DFT results

crystal, space group, case, method, remark, result
bare Ir(111), -, "gain peak (mostly the antisymmetric C-H stretch of CH3 bonded to N) in the infrared difference spectrum (after less before, reacting groups only, field normal to the surface, 20 cm-1 line width) of the step Hf(NMe2)4 → Hf(NMe2)3* + NMe2*, 1.0 nm² cell", r2SCAN+rVV10, not checked against measurements; the product may have lower forms, "infrared intensity gained (per cell, as that of one line of the same height) 14 km/mol"
amorphous Ta2O5 with 4.7 OH per nm², -, "reaction O-H* + O-HfCl3* → (O)2HfCl2* + HCl (later ligand exchange; following O-H* + HfCl4 → O-HfCl3* + HCl; the grafted Hf is bonded to two O and one OH of the surface), 1.27 nm² cell", HSE06-D3(BJ)//r2SCAN+rVV10, not checked against measurements; may be largely strain; one patch of a glass that a learned potential made, "reaction energy (to the separated products) 1.13 eV; reaction energy (to the adsorbed products, before desorption) 0.84 eV; desorption energy of the gaseous product 0.28 eV"
vanadium aluminium carbide (V2AlC), "P63/mmc, hexagonal", point defect Sb_{C}, RPBE on r2SCAN geometries, not checked against measurements, solution energy (against bulk Sb and diamond) 8.16 eV
interstitial B atom in the vicinity of the SiO2/Si3N4 interface, -, "1.1 Å into the amorphous Si3N4 from interface 2, bonded to 1 N + 2 O at charge +3, bonded to 1 N + 1 O + 1 Si at charge -1", r2SCAN meta-GGA, one site in one model; includes a wider rearrangement of the stack; not converged with the cell's size; the same calculation in HSE06 missed its lab check, effective correlation energy U (charge 0) -1.64 eV
B2H6 on the fluorinated (111) surface of bixbyite Y2O3 carrying 3.1 bridging F atoms per nm², -, "coverage 0.52 per nm², intact", HSE06-D3//r2SCAN+rVV10, "not checked against measurements; at best metastable, as a reacted form is lower in r2SCAN+rVV10", adsorption energy (negative if bound) -0.61 eV
freestanding (111)-oriented monoclinic HfO2 (P21/c) thin film with a thickness of 6 cation layers, -, "bare, doped with 1 Al for Hf and 1 interstitial H per 49 Å² cell, dopants in the middle layers", one-shot HSE06 on r2SCAN+rVV10 orbitals and geometries, not checked against measurements; the k-mesh can miss a band edge, ionisation energy (face with the higher vacuum level) 7.91 eV; ionisation energy (face with the lower vacuum level) 7.72 eV; electron affinity (face with the higher vacuum level) 2.29 eV; electron affinity (face with the lower vacuum level) 2.09 eV; calculated band gap (counting any surface states) 5.6 eV
luzonite-type Ga3AlAs4, -, "point defect Ru_{i}, an ordered alloy", r2SCAN meta-GGA, -, Bader charge of the Ru atom (defect charge +2) -0.04 e; Bader charge of the Ru atom (defect charge +1) -0.13 e; Bader charge of the Ru atom (defect charge 0) -0.23 e
clean RuO2(110) with adsorbed BCl3, -, "coverage 0.85 per nm², intact", r2SCAN+rVV10, "the slab's magnetism is unchecked; the slab's magnetism is probably much exaggerated; at best metastable, as a reacted form is lower in r2SCAN+rVV10", net Bader charge on the adsorbate 0.33 e; work function change on adsorption 0.24 eV; magnitude of the adsorbate's Hirshfeld spin moment 0.01 μB
"hydroxylated hexagonal La2O3(0001), with 10.0 OH per nm²", -, "etch step HF(g) → F (on 1 La) + H (on 1 OH), with the surface's La-O parted (HF splitting its H-F bond, starting over La and O), 1.20 nm² cell", r2SCAN+rVV10, "the surface has many forms, and lower ones may exist; the surface is metastable, as it has a lower form; charges from the smooth valence density", total Bader charge of the atoms that came from the gas (with the products adsorbed) -0.13 e
the aqueous cleavage of the Ge-Ge bond of Ge(GeH3)2(OH)-GeH3 (a cluster model of germanium) by HF with H3O⁺, -, "3 further explicit waters, etchant at 1 mol/L, its parts already together, associative path", PBE0-D3(BJ)/SMD//B3LYP-D4, this method missed its lab check; a structure keeps a stray imaginary mode, "Gibbs energy of the first transition state relative to the separated reactants (Ge-F forms and H transfer, 25 °C) 23.9 kJ/mol"
diamond-cubic germanium, "Fd-3m, cubic", "S_{Ge}-In_{Ge} associate, at the measured lattice, charge 0, spin 1/2, about C3v symmetry, nucleus: Ge with 4 Ge at 2.45 to 2.46 Å, 3.92 Å from the atom with the most spin, mean of 6 alike", r2SCAN on HSE06 geometries, the cell is far too small for this state; sensitive to the k-mesh, net spin on the atom (in its Voronoi cell) 0.016 electrons
reaction Mo(C6H6)2* → Mo(cyclo[CCHCHCHCHCH])(C6H6)* + H* on Si-terminated tetragonal MoSi2(112) precovered with 19.4 Mo per nm², -, 1.65 nm² cell, rev-vdW-DF2, "this method missed its lab check on clean surfaces' barriers; the barrier may be far too high, as the path may not begin at the reactant's lowest pose; the surface itself rearranges", energy of the transition state relative to the gas-phase reactant -4.98 eV
"calcium- and titanium-codoped wurtzite AlN, with 16.7% and 16.7% of cation sites occupied, respectively", -, "(0001) film at +1% biaxial strain, one quasi-random Al32Ca8Ti8N48 cell, uniform polarization reversal through the layered hexagonal structure", r2SCAN+rVV10, -, mean travel of the anions relative to the cations 1.085 Å; effective charge of an anion over its travel -3.08 e
gas-phase protolysis ScCp2Cl + CH3OH → Sc(CH3O)Cp2 + HCl, -, -, PW6B95-D3(BJ)//ωB97X-D3(BJ), the same calculation in ωB97M-V missed its lab check on transition metals' reaction enthalpies, reaction enthalpy at 298 K 53.3 kJ/mol
"SiH3N(CH3)2/NbSi2(10-12) (Si termination, CH3 precoverage 7.8 nm⁻²)", -, 1.53 nm² cell, rev-vdW-DF2, the surface itself rearranges; may include a further rebuilding of the surface, net Bader charge on the adsorbate 0.01 e; work function change on adsorption -0.17 eV; highest harmonic wavenumber of the adsorbate 3005 cm-1
cubic BAs, F-43m, "interstitial Ni, in the lowest form on its migration path", HSE06 hybrid DFT, not checked against measurements, relaxation volume (charge 0) 7.8 Å³
"rearranged form of bare monoclinic HfO2(001), then modified (added HCl: 0.9 per nm²)", -, "recoil ejection of H from the surface, kick along the outward normal to the H atom, which has 1 H-O bond to the surface and is outermost, 1.06 nm² cell at 0 K", r2SCAN molecular dynamics, not checked against measurements, threshold recoil energy 5.42 eV; ratio of the threshold recoil energy to the frozen-atom removal energy 1.02
bare Ru(0001), -, "band of the C-C stretch of CH bonded to two C and Ru (mixed with the skeletal bend at Ru bonded to two C and 9 Ru; the 2nd highest in wavenumber of 3 such; one mode per cell) at the reacting site before the step C5H5* → C5H4* + H* (earlier: Cp is adsorbed alone), 1.0 nm² cell", r2SCAN+rVV10, such values missed their lab check in r2SCAN+rVV10, harmonic wavenumber 1000 cm-1; harmonic wavenumber with D in place of H 958 cm-1
TaSi2, P6222, "free-standing 0.59 nm diameter [2-1-10] nanowire, 9 atoms per repeat, as Ta3Si6", r2SCAN meta-GGA, partly reconstructed from the ideal cut, density of states at the Fermi level 0.156 states/(eV atom)
Mg-on-Ga substitutional defect near the amorphous HfO2/amorphous InGa3Zn2O8 heterointerface, -, 2.9 Å into the amorphous InGa3Zn2O8 from interface 1, TASK, one site in one model; involves a charge at which the stack's own anions bond to each other; the same calculation in HSE06 missed its lab check, transition level above valence band of amorphous InGa3Zn2O8 (+1/0) 0.04 eV
"a single Ag adatom on Si(111), with one F on each top Si atom", -, -, transition-state theory on r2SCAN+rVV10, "this method missed its lab check on barriers; may depend on the cell and k-mesh; an idealized termination; only a scale, as the barrier is under 3 kT", rate per path of hopping in the easiest direction (400 °C) 9.8e+10 s⁻¹
α-AlF3(01-12) with one extra AlF3 formula unit, -, "ligand transfer F* + In(CH3)3 → CH3* + InF(CH3)2, which hands CH3 to the added Al atom (originally bonded to 5 F), 1.92 nm² cell", r2SCAN+rVV10, -, length of the new C-Al bond in the product 1.91 Å
MoO on the Si-terminated (110) surface of Mo3Si precovered with 11.8 O/nm², -, 1.35 nm² cell, rev-vdW-DF2, "this method missed its lab check on clean surfaces; the surface itself rearranges; the layer rearranges into a higher form than its reference, and a lower one may exist; the layer has a lower arrangement that the search missed", "formation energy (against Mo(s), H2O(g) and H2(g)) 0.49 eV"
zinc blende GaN with Li on 16.7% of the cation sites and Nb on 16.7% of the cation sites, -, "stress-free, one quasi-random Ga32Li8Nb8N48 cell", r2SCAN+rVV10, not checked against measurements, energy relative to the wurtzite phase -19.4 meV per formula unit